DFT results

Q: What does rev-vdW-DF2 give for the reaction [CH3][N]1[SiH]2[N]([CH3])[C]12[CH3]* → [CH3][N]1[Si]2[N]([CH3])[C]12[CH3]* + H* on Ni/Si-terminated NiSi(010) (axes b < a < c) (remark: this method missed its lab check; it probably has a faster way to split)?
A: The E<sub>TS</sub> − E(gas-phase reactant) is -2.66 eV.

Task: estimate the r2SCAN result for a Ga atom (bonded to 5 O; 3.71 Å from the defect) at an O vacancy (charge +2; the missing O was bonded to 1 In and 2 Ga; nearest metals Ga at 2.2 Å, Ga at 2.4 Å, Ga at 2.8 Å, Ga at 2.8 Å and In at 2.9 Å) in amorphous oxide of In and Ga in the atomic ratio 1:5 (remark: such values missed their lab check; a learned potential made the glass).
Answer: ⁷¹Ga quadrupole coupling constant (C_Q) 18.1 MHz and η<sub>Q</sub> 0.32

Task: estimate the rev-vdW-DF2 result for the reaction SiH2OH* → SiH2* + OH* on Mo/Si-terminated tetragonal MoSi2(110) (remark: this method missed its lab check).
Answer: forward activation barrier from the adsorbed reactant 0.68 eV

Q: What does HSE06 on r2SCAN+rVV10 geometries give for tetragonal (P42/nmc) Hf0.5Zr0.5O2 with Se on 1.56% of the anion sites (stress-free, one quasi-random Hf16Zr16O63Se cell) (remark: not checked against measurements; the tetragonal cell is distorted, and is tetragonal only on average)?
A: The highest occupied electronic level measured from that of the polar Pca2_1 structure, with energies lined up at the anions is -0.06 eV and the conduction-band offset relative to the polar Pca21 phase (anion-aligned) is 0.23 eV.

Task: estimate the r2SCAN result for a freestanding [100]-oriented nanowire, 0.76 nm in diameter, of Cu<sub>3</sub>Al in Pmmn (16-atom periodic unit of composition Al<sub>4</sub>Cu<sub>12</sub>, a shorter than b, T = 300 K, axial transport) (remark: not checked against measurements).
Answer: ballistic conductance G<sub>b</sub> 5.07 G₀, ballistic conductance per unit cross-sectional area 0.854 ×10¹⁵ S/m², ballistic conductance per area normalized to the bulk value 0.813 and electrical conductivity normalized to the bulk value for the same constant relaxation time 0.762

Q: What does harmonic transition-state theory on RPBE//rev-vdW-DF2 give for the decomposition of Si<sub>3</sub>H<sub>8</sub>* into SiH<sub>3</sub>SiH<sub>2</sub>SiH<sub>2</sub>* and H* over Si-terminated C54 TiSi<sub>2</sub>(111) with N(CH<sub>3</sub>)<sub>2</sub> preadsorbed at 3.7 × 10¹⁴ cm⁻² (in-plane cell area 1.36 nm²) (remark: the surface itself rearranges; the layer rearranges into a higher form than its reference, and a lower one may exist; any barrier to entering the layer is left out)?
A: The log10 γ (reaction probability per gas-phase collision with the surface, no blocking by the layer, 300 °C) is -23.5.

Task: estimate the RPBE result for He migration by the interstitial mechanism in Ta in Im-3m (path: the lowest for long-range travel) (remark: the same calculation in PBEsol missed its lab check).
Answer: lowest eigenvalue of the saddle-point elastic dipole tensor relative to the orientation-averaged ground state (positive for lattice expansion) -0.1 eV, ΔP<sub>2</sub> (ΔP<sub>1</sub> ≤ ΔP<sub>2</sub> ≤ ΔP<sub>3</sub>), principal values of the saddle-point elastic dipole minus the orientation-averaged ground-state dipole, positive = expansive 0.2 eV and largest eigenvalue of ΔP<sub>ij</sub> = P<sub>ij</sub>(saddle) − ⟨P<sub>ij</sub>(ground state)⟩ averaged over orientations (positive for lattice expansion) 1.1 eV

Task: estimate the r2SCAN on HSE06 geometries result for the (Be<sub>Al</sub>–Va<sub>N</sub>) defect complex in wurtzite aluminium nitride in P6<sub>3</sub>mc (charge +1, spin 1/2, about Cs symmetry, nucleus: N with 4 Al at 1.83 to 1.93 Å, 3.13 Å from the atom with the most spin, mean of 2 alike) (remark: in a test radical the isotropic part was over 25% off the all-electron value).
Answer: isotropic ¹⁴N hfcc 5.93 MHz and ¹⁴N anisotropic hyperfine constant b (A∥ = a + 2b) 1.54 MHz

Q: What does RPBE give for cluster of 5 Pt atoms on Rh(111) (unreacted with the surface) (remark: the same calculation in r2SCAN+rVV10 missed its lab check; a larger cell may hold a lower, longer shape)?
A: The energy change on going from the flat-lying to the heaped or upright form is 0.75 eV.

Task: estimate the r2SCAN result for Cu on Hf's site in HfZrO4 in Cmmm (remark: the spin is unsure).
Answer: m<sub>loc</sub>(Cu), q = -2, PAW-sphere projection 0.69 μ_B

Task: estimate the LAK on r2SCAN geometries result for an O atom (bonded to 3 In and 1 Ga; to 2 In and 1 Ga without the defect; 2.97 Å from the defect) at interstitial H (charge -1; as H on metal; nearest metals In at 1.9 Å, In at 1.9 Å, Ga at 2.6 Å, In at 3.2 Å and Ga at 3.3 Å) in amorphous oxide of In and Ga in the atomic ratio 2:1 (remark: such values missed their lab check; a learned potential made the glass; usually not the lowest form at this charge; includes a lasting rearrangement of the glass).
Answer: ¹⁷O C_Q -2.01 MHz

Q: What does harmonic transition-state theory on RPBE//rev-vdW-DF2 give for the dissociation of adsorbed CH<sub>3</sub>CH<sub>2</sub>OH into CH<sub>3</sub>CH<sub>2</sub>O* and H* on Ru(0001) bearing 1.3 hexafluoroacetylacetonate per nm² (1.59 nm² cell, hfac: hexafluoroacetylacetonate) (remark: the barrier may be too high, as the path starts above the reactants' lowest state; any barrier to entering the layer is left out)?
A: The log10 γ (reaction probability per gas-phase collision with the surface, no blocking by the layer, 300 °C) is -10.5.